Calculated properties

Task: estimate the BEEF-vdW on rescaled rev-vdW-DF2 geometries result for B diffusion into the Al/Ru-terminated RuAl(110) surface (1.3 B atoms/nm², from the lowest-energy site within 2.15 Å below the surface to the lowest-energy site at a depth of 2.15–4.3 Å) (remark: not checked against measurements).
Answer: overall electronic energy barrier (w/o ZPVE) 1.33 eV

Q: What does ωB97M-V//r2SCAN+rVV10 give for the reaction H(g) + SiH3* → SiH2* + H2(g) (abstraction by a radical) at a surface C atom on diamond(001)-2x1, H-covered except at the site (H bonded to a neighbouring C, A = 1.01 nm² per cell) (remark: r2SCAN+rVV10 missed its lab check on barriers; no saddle was found)?
A: The energetic span of the reaction path, desorption included (largest rise from any state to a later one) is 0.06 eV.

Task: estimate the HSE06-D3(BJ)//r2SCAN+rVV10 result for the ligand transfer F* + BCl3 → Cl* + BFCl2, which hands Cl to a top Sc atom (originally bonded to 5 F) on five-coordinate site of ScF3(100) (cell area 1.62 nm²) (remark: r2SCAN+rVV10 missed its lab check on barriers; a higher saddle may lie on the way; a lower path may exist; a more strongly bound state lies off this path).
Answer: effective barrier including desorption, defined as the largest rise from any state to a later state 1.22 eV

Q: What does RPBE//r2SCAN+rVV10 give for the ligand transfer Cl* + Hhfac → hfac* + HCl, which hands hfac to a top Ga atom (originally bonded to 3 N and 2 Cl) on GaN(0001), with three Cl for every four top Ga atoms (1.05 nm² cell) (remark: r2SCAN+rVV10 missed its lab check on barriers; a higher saddle may lie on the way; a lower path may exist; includes a rearrangement after desorption; the polar slab has an unscreened field)?
A: The effective barrier including desorption, defined as the largest rise from any state to a later state is 3.43 eV.

Task: estimate the r2SCAN+rVV10 on rescaled rev-vdW-DF2 geometries result for migration of the F atom deeper into Ru at its (10-10) surface (1.4 F atoms/nm², from the lowest-energy site within 2.15 Å below the surface to the lowest-energy site at a depth of 2.15–4.3 Å) (remark: not checked against measurements; a host atom moved far off its site).
Answer: overall electronic energy barrier (w/o ZPVE) 2.50 eV

Q: What does RPBE//r2SCAN+rVV10 give for the reaction O-SiH2I* + O → O-SiHI* + OH (hydrogen abstraction by a radical; following O-H* + SiH2I2 → O-SiH2I* + HI; the grafted Si is bonded to one O of the surface) on α-cristobalite SiO2(101) at a hydroxyl coverage of 4.9 nm⁻² (one OH per silanol Si) (simulation cell of area 1.63 nm²) (remark: not checked against measurements; a spin crossing wasn't calculated; a structure isn't fully relaxed; no saddle was found)?
A: The overall barrier for reaction and desorption, taken as the largest uphill energy difference from any earlier to any later state is 0.28 eV.

Task: estimate the r2SCAN+rVV10 result for the ligand transfer F* + AlCl(CH3)2 → CH3* + AlFCl(CH3), which hands CH3 to a top Hf atom (originally bonded to 5 F and 1 O) on amorphous HfO2 with 6.7 F/nm² (cell area 1.19 nm²) (remark: this method missed its lab check on barriers; a more strongly bound state lies off this path; one patch of a glass that a learned potential made; the barrier may be largely the molecule's release from another site; the surface is metastable, as it has a lower form).
Answer: effective barrier including desorption, defined as the largest rise from any state to a later state 2.31 eV

Q: What does RPBE//r2SCAN+rVV10 give for the ligand transfer F* + HCOOH → HCOO* + HF, which hands HCOO to a top Al atom (originally bonded to 4 F and 2 O) on amorphous-state AlOF (cell area 1.39 nm²) (remark: r2SCAN+rVV10 missed its lab check on barriers; a higher saddle may lie on the way; one site of one small amorphous model; other bonds change too; the barrier may be largely the molecule's release from another site; the product has a lower form; the starting site has a lower form)?
A: The effective barrier including desorption, defined as the largest rise from any state to a later state is 2.91 eV.

Task: estimate the ωB97M-V//r2SCAN+rVV10 result for the ligand transfer F* + SiCl3(CH3) → Cl* + SiFCl2(CH3), which hands Cl to a top Zn atom (originally bonded to 4 F and 1 O) on fluorine-passivated wurtzite ZnO(10-10) with 11.9 fluorine atoms per nm² (cell area 1.34 nm²) (remark: r2SCAN+rVV10 missed its lab check on barriers; a more strongly bound state lies off this path; the surface is metastable, as it has a lower form).
Answer: effective barrier including desorption, defined as the largest rise from any state to a later state 0.58 eV

Task: estimate the RPBE on rescaled rev-vdW-DF2 geometries result for F migration (outward) at Mo3Si(110) (Si termination) (10.3 at./nm² of adsorbed F (7 per simulation cell), weakest-bound atom migrating from the deeper (2.15–4.3 Å) to the shallower (≤ 2.15 Å) subsurface region, most stable site in each, others as surface spectators) (remark: not checked against measurements).
Answer: overall electronic energy barrier (w/o ZPVE) 0.23 eV

Q: What does rev-vdW-DF2 give for out-diffusion of B at the ferromagnetically ordered Ni(111) surface (2.1 B/nm², most stable site at 2.15–4.3 Å depth → most stable site at depth ≤ 2.15 Å) (remark: not checked against measurements)?
A: The overall electronic energy barrier (w/o ZPVE) is 1.44 eV, the change in the energy barrier on including zero-point energy is -0.05 eV and the preexponential factor A at 300 °C is 1.1e+13 s⁻¹.

Q: What does RPBE on rescaled rev-vdW-DF2 geometries give for outward hopping of H atoms at the stepped (211) facet of Rh (1.4 H/nm², most stable site at 2.15–4.3 Å depth → most stable site at depth ≤ 2.15 Å) (remark: the same calculation in rev-vdW-DF2 missed its lab check)?
A: The overall electronic energy barrier (w/o ZPVE) is 0.40 eV.